DFT results

formula; space group; case; functional; remark; result
Ba3SrCa2W2O12; P1; holes; r2SCAN + SOC; -; "highest power factor over relaxation time (300 K) 18 ×10¹⁰ W/(m K² s); highest power factor over relaxation time (600 K) 23 ×10¹⁰ W/(m K² s); highest power factor over relaxation time (900 K) 25 ×10¹⁰ W/(m K² s)"
monoclinic silver zinc phosphate; P2₁; interstitial O; HSE06; further charges may be stable; "transition level above valence band (0/-1) 1.77 eV; transition level below conduction band (0/-1) 2.12 eV"
tetragonal Ru₂NiScC; P4/mmm; -; r2SCAN + SOC; -; "magnetic anisotropy constant 0.0057 MJ/m³; magnetic anisotropy energy 0.0008 meV per magnetic atom"
rhombohedral IrNa₆O₆; R-3; -; r²SCAN; -; "field gradient Vzz (Ir) 0.026 ×10²¹ V/m²; field gradient's asymmetry (Ir) 0.00"
I4/mmm HfH2(112) on Ia-3 In2O3(100); -; -; r2SCAN+rVV10; this method failed a lab check: work of separation; work of separation 2.86 J/m²
orthorhombic lithium manganate(V); Pmn2₁; -; r2SCAN + SOC; -; "magnetic anisotropy constant 0.0063 MJ/m³; magnetic anisotropy energy 0.0033 meV per magnetic atom"
tetragonal SnCeOS₂; P4/nmm; -; r²SCAN; -; mean interband ε2 from 800 to 2500 nm 3.6
Ir2ZnB2; I4/mmm; -; r²SCAN; -; "field gradient Vzz (Ir) -9.58 ×10²¹ V/m²; field gradient's asymmetry (Ir) 0.00; quadrupole coupling size (Ir) 189 MHz; highest NQR line (Ir) 94.5 MHz"
monoclinic WRb₂Cl₆; C2/m; -; r2SCAN+U+rVV10; -; "Neel temperature 6.2 K; mean field temperature 9.0 K; magnon bandwidth 3.2 meV; fastest magnon speed 2.2 km/s; slowest magnon speed 0.64 km/s"
monoclinic Ag₃CsS₂; C2/m; -; r²SCAN; -; hole polaron mass 2.0 m_e
rhombohedral Ta₆ScCl₁₈; R-3; -; r²SCAN; -; "nearest neighbours (Ta–Cl) 2.43 Å; nearest neighbours (Sc–Cl) 2.51 Å"
α-aluminum fluoride; R-3c; substitutional Si impurity at the Al site, in the growth regime where the defect forms most readily; r2SCAN with HSE06 band edges; -; formation energy with Fermi level in mid gap -0.31 eV
baddeleyite-type hafnium oxide; -; substitutional Nb impurity at the Hf site; r2SCAN with HSE06 band edges; -; "transition level above valence band (+1/0) 3.81 eV; transition level below conduction band (+1/0) 1.87 eV; transition level below conduction band (0/-1) 1.23 eV; transition level below conduction band (-1/-2) 0.03 eV"
rhombohedral CoFe₆; R-3m; -; r²SCAN; -; "Young's modulus 175 GPa; universal anisotropy index 1.3"
perovskite potassium magnesium fluoride; -; substitutional S impurity at the F site; r2SCAN with HSE06 band edges; further charges may be stable; transition level above valence band (+3/+2) 1.55 eV
Hf2FeRu; P4/mmm; -; r²SCAN; -; "Neel temperature 382 K; magnon bandwidth 360 meV; fastest magnon speed 48 km/s; slowest magnon speed 20 km/s"
tetragonal IrNiHf₄; I422; iridium-193 Mössbauer spectra; r²SCAN; -; "quadrupole splitting (Ir) -1.82 mm/s; field gradient Vzz (Ir) -11.8 ×10²¹ V/m²; field gradient's asymmetry (Ir) 0.00"
monoclinic Ni₈Fe₂Si; C2/m; -; r2SCAN + SOC; -; "orbital moments (spins along b, Fe) 0.052 μB; orbital moments (spins along b, Si) -0.002 μB; orbital moments (spins along [−0.40 0 1], Fe) 0.052 μB; orbital moments (spins along [−0.40 0 1], Si) -0.002 μB"
Nb2MoO8; P1; Nb vacancy, site 1a at 0.37 0.13 0.26, in the growth that favours it most; r2SCAN with HSE06 band edges; further charges may be stable; formation energy with Fermi level at valence band top (charge -5) 16.62 eV
C3H8Cl5N2NaO2Os; P-1; 189Os Mössbauer spectrum; r2SCAN+rVV10; -; "quadrupole coupling (Os) 30.19 mm/s; field gradient Vzz (Os) 42.4 ×10²¹ V/m²; field gradient's asymmetry (Os) 0.33"
orthorhombic AuIrZr₂; Amm2; -; r²SCAN; -; "field gradient Vzz (Ir) 21.7 ×10²¹ V/m²; field gradient's asymmetry (Ir) 0.54; quadrupole coupling size (Ir) 428 MHz; highest NQR line (Ir) 224 MHz; field gradient Vzz (Au) 33.5 ×10²¹ V/m²; field gradient's asymmetry (Au) 0.15"
Na2PdSe2; Cmc21; -; r²SCAN; -; hole polaron mass 1.9 m_e
V3PtC; R-3m; -; r²SCAN; -; resistivity times mean free path along worst axis 28.7 ×10⁻¹⁶ Ω m²
triclinic VLi₅O₄; P-1; -; r2SCAN + SOC; -; "magnetic anisotropy constant 0.072 MJ/m³; magnetic anisotropy energy 0.037 meV per magnetic atom"